{"compound": "Pb7HgTe8", "space_group": "Pmmm", "system": "Sb replacing Te (site 1 of 5), on 1 of 16 sublattice sites", "method": "DFT (PBEsol)", "ΔE_sub [eV]": 1.18}
{"compound": "Ta4VMoC4", "space_group": "P-1", "system": "neutral Ta vacancy (site 1 of 2), 30-atom cell, from the pure elements", "method": "DFT (r2SCAN)", "formation energy E_f [eV]": 3.62}
{"compound": "KAg2PSe4", "space_group": "I-42m", "system": "(100) slab, film thickness 6.8 Å", "method": "hybrid DFT (HSE06)", "ionization energy [eV]": 5.30}
{"compound": "Ti2Ta2Co3RuAl8", "space_group": "Fmm2", "method": "PET-OMat-S (machine-learned potential)", "transverse elastic wave velocity in the polycrystal [km s⁻¹]": 3.241, "θD from elastic constants [K]": 435.5}
{"compound": "Au8In2Ge", "space_group": "Immm", "system": "(001) surface, 11.8 Å film", "method": "DFT (r2SCAN)", "remark": "doubtful", "density of states within about 0.2 eV of the Fermi energy [states/eV per atom]": 0.382}
{"compound": "Ba2MgSeO6", "space_group": "Fm-3m", "method": "SOGGA", "remark": "doubtful", "average ε∞": 4.412, "n_avg (long-wavelength limit, mean over directions)": 2.100}
{"compound": "Cs2Li2ThSe4", "space_group": "C2/m", "system": "neutral Se monovacancy (4-fold site), supercell size: 27 atoms", "method": "hybrid DFT (HSE06)", "calculated max. energy gap near EF [eV]": 2.446, "calculated electronic gap between occupied and empty levels [eV]": 0.196, "M_tot per cell [μ_B]": 0.000, "highest spin moment of any atom [μ_B]": 0.002}
{"compound": "NbN", "space_group": "I41md", "system": "(110) slab, film thickness 4.1 Å", "method": "DFT (PBEsol)", "surface energy [J m⁻²]": 2.96}
{"compound": "Ba2InGaO5", "space_group": "Cm", "method": "DFT (LDA)", "remark": "doubtful: it includes the strain energy of another functional's geometry", "enthalpy of mixing ΔH_mix from the C2/m end members Ba2In2O5 and Ba2Ga2O5 [meV/atom]": 15.45}
{"compound": "Hf2Pt2GaBi", "space_group": "I-42d", "system": "(110) slab, film thickness 8.9 Å", "method": "DFT (r2SCAN)", "vacuum work function [eV]": 4.10}
{"compound": "Zr3Pt2AuAl3", "space_group": "P31m", "system": "Ni replacing Pt, on 1 of 6 sublattice sites", "method": "hybrid DFT (HSE06)", "ΔE_sub [eV]": 1.70}
{"compound": "SrPtAuIn", "space_group": "R3m", "system": "neutral Pt vacancy, 32-atom cell, from the pure elements", "method": "PET-OMat-S (machine-learned potential)", "formation energy E_f [eV]": 0.92}
{"compound": "Cd4ZnS4Te", "space_group": "I-4m2", "system": "(100) slab, film thickness 6.2 Å", "method": "hybrid DFT (HSE06)", "calculated band gap [eV]": 1.89}
{"compound": "Mg2FeH6", "space_group": "Fm-3m", "system": "neutral Mg monovacancy, supercell size: 36 atoms", "method": "DFT (LDA)", "M_tot per cell [μ_B]": 2, "highest spin moment of any atom [μ_B]": 0.501}
{"compound": "TiNb3B4", "space_group": "Pmm2", "system": "C replacing B (site 4 of 4), on 1 of 16 sublattice sites", "method": "hybrid DFT (HSE06)", "ΔE_sub [eV]": 0.97}
{"compound": "La4N2O3", "space_group": "C2/m", "system": "(010) slab, film thickness 3.7 Å", "method": "hybrid DFT (HSE06)", "mean NN distance [angstrom]": 2.181, "extent of the slab's atomic coordinates along the surface normal [angstrom]": 1.707, "separation of the closest pair of atoms [angstrom]": 2.163}
{"compound": "Ti2VO6", "space_group": "P42/mnm", "system": "neutral vanadium monovacancy, supercell size: 36 atoms", "method": "DFT (r2SCAN)", "remark": "doubtful", "M_tot per cell [μ_B]": 0.000, "highest spin moment of any atom [μ_B]": 0.000}
{"compound": "AgCu", "space_group": "P4/nmm", "method": "PET-MAD-S 1.6 (machine-learned potential)", "volume [Å3/atom]": 14.4}
{"compound": "CsRb4Br5", "space_group": "Immm", "method": "hybrid DFT (HSE06)", "calculated max. energy gap near EF [eV]": 5.438, "calculated electronic gap between occupied and empty levels [eV]": 5.438}
{"compound": "Rb3LaCl6", "space_group": "R-3", "system": "Ba replacing La, on 1 of 4 sublattice sites", "method": "DFT (PBEsol)", "calculated max. energy gap near EF [eV]": 4.799, "calculated electronic gap between occupied and empty levels [eV]": 0.000}
{"compound": "ZrNi3Ge2Si2", "space_group": "Pm", "system": "neutral Si on the Ge site (6-fold site), 32-site supercell, all Δμ = 0 relative to the elemental phases", "method": "r²SCAN+SOC", "remark": "doubtful: it includes the strain energy of another functional's geometry", "formation energy E_f [eV]": -0.66}
{"compound": "VS", "space_group": "Pnma", "system": "(010) surface, 6.3 Å film", "method": "DFT (PBEsol)", "density of states within about 0.2 eV of the Fermi energy [states/eV per atom]": 0.991}
{"compound": "P2WO8", "space_group": "P-3m1", "system": "2D form, 2-layer stack", "method": "DFT (PBEsol)", "ionization energy [eV]": 9.72}
{"compound": "InRhF6", "space_group": "C2/m", "system": "sheet, 3 layers", "method": "r²SCAN+D3(BJ)", "ionization energy [eV]": 7.69}
{"compound": "SrCa2YSe4", "space_group": "P2/m", "system": "neutral Y vacancy, 32-atom cell, from the pure elements", "method": "hybrid DFT (HSE06)", "remark": "doubtful: it includes the strain energy of another functional's geometry", "formation energy E_f [eV]": 0.83}
{"compound": "Fe2Co5Ni5", "space_group": "C2/m", "method": "PET-OMat-S (machine-learned potential)", "volume [Å3/atom]": 11.0}
{"compound": "AgCu8In3", "space_group": "P3m1", "system": "neutral Cu monovacancy (site 2 of 4), 36-site supercell, all Δμ = 0 relative to the elemental phases", "method": "PET-OMAD-S (machine-learned potential)", "formation energy E_f [eV]": 0.56}
{"compound": "Ti2Ta2C3", "space_group": "C2/m", "method": "DFT (PBEsol)", "volume [Å3/atom]": 11.8}
{"compound": "Na4Ag2SbBi", "space_group": "Amm2", "method": "DFT (PBEsol)", "hole effective mass (harmonic mean over directions) [m_e]": 0.330, "isotropic shear modulus μ (Hill approximation) [GPa]": 14.98, "Hill Young's modulus EH [GPa]": 37.69, "ν (Hill average)": 0.258, "speed of sound (longitudinal, polycrystalline) [km s⁻¹]": 3.011, "transverse elastic wave velocity in the polycrystal [km s⁻¹]": 1.720}
{"compound": "La4AgIn", "space_group": "P4/mmm", "system": "(110) surface, 11.1 Å film", "method": "optB86b-vdW", "density of states within about 0.2 eV of the Fermi energy [states/eV per atom]": 1.352}
{"compound": "AcHO2", "space_group": "P21", "system": "(100) slab, film thickness 8.5 Å", "method": "hybrid DFT (HSE06)", "ionization energy [eV]": 5.30}
{"compound": "Y8GaSe4S3", "space_group": "R-3m", "system": "Br replacing Se (site 2 of 2), on 1 of 8 sublattice sites", "method": "hybrid DFT (HSE06)", "ΔE_sub [eV]": 1.61}